CaMgTaN3 in C2 by HSE06+BSE → refractive index at 589 nm with excitons 2.733